Compound & Symmetry & Case & Theory & Result \\
\hline
hexagonal Al$_3$La$_6$Ni$_4$RuSn & P-6m2, hexagonal & Ru$_{\mathrm{Ni}}^{0}$ defect (12-fold site), 30-atom supercell & PBEsol+DMFT & max. long-lived d moment (PM state) 0.162 μ_B; maximum instantaneous local moment of a d shell 1.512 μ_B \\
monoclinic Cu$_2$S$_5$Sb$_2$ & C2/m, monoclinic & - & PBEsol+DMFT & max. long-lived d moment (PM state) 0.026 μ_B; maximum instantaneous local moment of a d shell 0.450 μ_B; quasiparticle mass enhancement factor m*/m$_b$ 1.011 \\